First-principles data

r2SCANh run on Ra₂SiS₄ (C2/m) finished: magnetization M = 0.00 Bohr magnetons per atom
r2SCAN+U run on Na2OsVO6 (C2/m) finished: magnetization M = 0.00 Bohr magnetons per atom
r2SCAN+U run on Cs₂CrO₃ (C2/m) finished: magnetization M = 0.00 Bohr magnetons per atom
r2SCAN+U run on Fr₅Co₂O₇ (Fmm2) finished: magnetization M = 0.00 Bohr magnetons per atom